First-principles data

compound & space group & system & theory & remark & formation energy [eV] \\
\hline
Sr2Pt3PdAl4 & P-4m2 & neutral V_Al center (site 1 of 3), 30-site supercell, all Δμ = 0 relative to the elemental phases & r2SCAN+D3(BJ) & - & 2.2 \\
Mg3Pt2PdGa3 & P31m & neutral V_Ga center, 27-site supercell, all Δμ = 0 relative to the elemental phases & DFT-r2SCAN & - & 1.3 \\
cesium sulfide & Pnma & neutral Kr_i center, 48-atom cell, Cs-rich growth conditions & PET-OMAD-S (machine-learned potential) & - & 1.3 \\
Zr3Ti4NiSi8 & Pm & neutral Si vacancy (site 1 of 8), 32-atom cell, from the pure elements & r2SCAN+rVV10 & - & 3.0 \\
cobalt phosphosulfide & Pmn21 & neutral Co_S center, 24-site supercell, all Δμ = 0 relative to the elemental phases & AM05 & doubtful: it includes the strain energy of another functional's geometry & 3.5 \\
GeBi4S7 & Cm & neutral V_Bi center (site 4 of 4), 36-site supercell, all Δμ = 0 relative to the elemental phases & r2SCAN+rVV10 & - & 1.5 \\
Cu2MnGaSe4 & I-42m & neutral V_Mn center, 32-site supercell, all Δμ = 0 relative to the elemental phases & DFT-r2SCAN & doubtful: it includes the strain energy of another functional's geometry & 2.7 \\
ZrCu4Al8 & Immm & neutral Cu vacancy, 26-atom cell, from the pure elements & DFT-r2SCAN & - & 0.8 \\
Ga3P2As & Cc & neutral As_Ga center (site 2 of 3), 36-site supercell, all Δμ = 0 relative to the elemental phases & DFT-PBEsol & - & 2.4 \\
V4Mo5 & C2/m & neutral v_V center (site 1 of 2), 36-atom cell, V-rich growth conditions & GAM & doubtful: it includes the strain energy of another functional's geometry & 5.0 \\
Hf3S5Te & P31m & neutral V_Te center, 54-site supercell, all Δμ = 0 relative to the elemental phases & DFT-PBEsol & doubtful: it includes the strain energy of another functional's geometry & 2.7 \\
Hf2TaC2N & P3m1 & neutral V_Hf center (next to 3 C and 3 N), 54-site supercell, all Δμ = 0 relative to the elemental phases & r2SCAN+SOC & doubtful: it includes the strain energy of another functional's geometry & 4.4 \\
MgZn3S2Se2 & Pm & neutral S vacancy (next to 4 Zn), 32-atom cell, from the pure elements & PET-OMAD-S+D3(BJ) (machine-learned potential) & - & 3.9 \\
MgCdSTe & Pmm2 & neutral V_Cd center, 32-site supercell, all Δμ = 0 relative to the elemental phases & DFT-HSE06 & - & 2.9 \\
Sn3Ge2Si3 & P3m1 & neutral V_Si center (site 2 of 3), 32-site supercell, all Δμ = 0 relative to the elemental phases & DFT-r2SCAN & - & 1.3 \\
K3WS4 & I-43m & neutral S-on-W antisite, 32-atom cell, from the pure elements & SevenNet-0 (machine-learned potential) & - & 3.4 \\
BaSbGaS4 & P21/m & neutral S vacancy (site 2 of 3), 28-atom cell, from the pure elements & N12 & doubtful: it includes the strain energy of another functional's geometry & 1.7 \\
Zr2TiGeO8 & P1 & neutral V_Zr center (site 1 of 2), 36-site supercell, all Δμ = 0 relative to the elemental phases & DFT-HSE06 & - & 16.1 \\
Ta3NbTi2C6 & P3m1 & neutral V_C center (site 2 of 6), 48-site supercell, all Δμ = 0 relative to the elemental phases & DFT-r2SCAN & - & 0.8 \\
MgRh2Si & Cmcm & neutral V_Rh center, 24-site supercell, all Δμ = 0 relative to the elemental phases & DFT-HSE06 & doubtful: it includes the strain energy of another functional's geometry & 2.2 \\
TaMo & P4/nmm & neutral O interstitial, 32-atom cell, Ta-rich & mBEEF & doubtful: it includes the strain energy of another functional's geometry & -1.8 \\
Pt2NiAl3 & R3m & neutral Al interstitial, 24-atom cell, from the pure elements & OFR2 & doubtful: it includes the strain energy of another functional's geometry & -2.6 \\
Y8Ge5S & I-4 & neutral V_Y center (3-fold site), 28-site supercell, all Δμ = 0 relative to the elemental phases & DFT (LDA) & doubtful: it includes the strain energy of another functional's geometry & 2.4 \\
NbFeNiGa & I-4m2 & neutral Ni vacancy, 32-atom cell, from the pure elements & SevenNet-0 (machine-learned potential) & doubtful: it relaxed to a cell whose proportions differ from the given one's by over 8% & 0.8 \\